Within GGA-PBEsol, the neutral Pb self-interstitial (Pb_i) in PbSe2 (lead diselenide) (space group Pnnm, No. 58) (24 atoms per supercell) is found to have a maximum displacement of a host atom from its unrelaxed position of 1.573 Å.

Within PET-OMat-S (machine-learned potential), Ca1 Fe1 Ge2 Ir1 (space group I-4m2, No. 119) is found to have a Hill-averaged shear modulus G_H of 50.51 GPa, a Young's modulus (Voigt–Reuss–Hill average) of 130.6 GPa, a stiffness matrix element C11 of 178.7 GPa, a stiffness matrix element C12 of 61.32 GPa, a stiffness matrix element C13 of 80.79 GPa and a stiffness matrix element C33 of 144.6 GPa.

Within r²SCAN, a (100)-oriented La3 Ni1 Pt3 surface (space group Imm2, No. 44) (t_film = 8.1 Å) is found to have an average nearest-neighbor distance of 2.708 Å, an extent of the slab's atomic coordinates along the surface normal of 6.716 Å and a shortest interatomic distance of 2.419 Å.

A (110) slab of HoPO4 (holmium orthophosphate) (space group I41/amd, No. 141) (t_film = 9.8 Å) was studied in GGA-PBEsol, where its surface formation energy equals 0.66 J m-2.

Within r²SCAN, the (100) surface of Pd2AuAg2In2 (space group C2/m) (9.1 Å film) is found to have a surface formation energy of 0.98 J m-2.

Within HISS+SOC, a (010)-oriented Cd2 Hg1 O3 surface (space group Imm2, No. 44) (t_film = 16.2 Å) (remark: doubtful: it includes the strain energy of another functional's geometry) is found to have a surface formation energy of 0.83 J m-2.

The (111) surface of Rh3Ga (space group Pm-3m) (6.6 Å film) was studied in r2SCAN+SOC, where its vacuum work function equals 4.88 eV.

Within GGA-PBEsol, the neutral Si vacancy (V_Si) (site 4 of 6) in Co1 Ni5 Si6 (space group Pmm2, No. 25) (48-atom simulation cell, with respect to the elemental phases) is found to have an energy of formation of 2.26 eV.

Within GGA-PBEsol, a (11-20)-oriented 15R-zinc(II) sulfide surface (space group R3m, No. 160) (t_film = 7.6 Å) is found to have a surface formation energy of 0.50 J m-2.

A substitutional As impurity at the Si site (As_Si) in Hf1 Rh4 Si1 Zn2 (space group P4/mmm, No. 123) (on 1 of 4 sublattice sites) was studied in r2SCAN+SOC, where its D(E) averaged from about 0.4 eV below to about 0.4 eV above E_F equals 0.257 states/eV per atom.

Au2 Cu1 (space group I4/mmm, No. 139) was studied in GGA-PBEsol, where its D(E) averaged from about 0.2 eV below to about 0.2 eV above E_F equals 0.271 states/eV per atom and its average electron speed at the Fermi level equals 10.51 10⁵ m/s.

Within r²SCAN, a neutral H vacancy in K2SiH6 (space group P-3m1) (54-atom cell) is found to have a net spin magnetisation per cell of 1 μB and a largest local magnetic moment (spin contribution) of 0.049 μB.